tetragonal ScPd₂Ga₇ (I4/mmm); SevenNet-0 (machine-learned potential); K0: 82 GPa
rhombohedral MnGaSbS (R3m); PET-OMat-S (machine-learned potential) (remark: not the ground state); polycrystalline shear modulus in the Voigt-Reuss-Hill approximation: 20.66 GPa; aggregate Young's modulus Y (VRH): 54.08 GPa; second-order elastic constant C11: 87.77 GPa; second-order elastic constant C12: 36.68 GPa; second-order elastic constant C13: 24.04 GPa; second-order elastic constant C33: 80.45 GPa
tetragonal Cd₂GeSe₄ (I-42m); PBEsol; heat of formation: -0.42 eV/atom
elpasolite Cs₂NaBiBr₆; WC; electron effective mass: 0.41 m₀
tetragonal SrPtMnGe₂ (I-4m2); MACE-MPA-0 (machine-learned potential); polycrystalline shear modulus in the Voigt-Reuss-Hill approximation: 38.91 GPa; aggregate Young's modulus Y (VRH): 100.1 GPa; second-order elastic constant C11: 138.7 GPa; second-order elastic constant C12: 31.17 GPa; second-order elastic constant C13: 63.76 GPa; second-order elastic constant C33: 108.3 GPa
Nb5W4 (I4/mmm), -0.5% biaxial strain in the (001) plane; r2SCAN; average DOS within approximately ±0.2 eV of the Fermi level: 0.777 states/eV per atom; strain energy: 1.224 meV/atom; average of the two in-plane principal stresses (tension taken as positive): -1.912 GPa
tetragonal Hf₂NbGe₂ (P4/mbm), lattice fixed to that of Ti₂NbGe₂; r2SCAN; average DOS within approximately ±0.2 eV of the Fermi level: 0.371 states/eV per atom
tetragonal plutonium monoantimonide (P4/mmm); PET-OMat-S (machine-learned potential); heat of formation: -0.66 eV/atom [measured: PuSb (Fm-3m): formation enthalpy -150 kJ/mol (298 K)]
trigonal Na₂ThSb₂ (P-3m1), +2.25% [1-100]/[11-20] shear strain; HISS (remark: doubtful); electron effective mass: 0.56 m₀
PbTiAs2O8 (P-3); r2SCAN; hole effective mass (harmonic mean over directions): 2.562 m₀; median photon energy hν for optical transitions: 6.931 eV
Al6N5Sb (R3); vdW-DF2; hole effective mass (harmonic mean over directions): 0.649 m₀; polycrystalline shear modulus in the Voigt-Reuss-Hill approximation: 75.25 GPa; aggregate Young's modulus Y (VRH): 187.2 GPa; second-order elastic constant C11: 234.1 GPa; second-order elastic constant C12: 78.20 GPa
monoclinic potassium tetrachloroplumbate(II) (C2/m); PBEsol; vt (polycrystal): 1.587 km s⁻¹; Debye temperature from elastic constants: 168.1 K
monoclinic AgBi₂F₈ (C2/m), 10 GPa; r2SCAN; average volume per atom: 11.9 Å³ per atom
monoclinic ordered Cs₂Zn₀.₅Cd₀.₅SbH (Pm), +0.5% [001] uniaxial strain; SCAN+rVV10; calculated Eg^dir: 1.397 eV
trigonal SiP₂O₆F₂ (P-3), (0001) plane strained biaxially by -0.75%; MACE-MPA-0+D3(BJ) (machine-learned potential); strain energy: 0.536 meV/atom; average of the two in-plane principal stresses (tension taken as positive): -0.931 GPa
LiCrS2 (C2/m), at 1.5 GPa; PBEsol; maximum atom-resolved spin moment: 2.504 μ_B [measured: LiCrS2 (P-3m1) at ambient pressure: ordered moment 2.26 μB (for Cr, powder neutron diffraction)]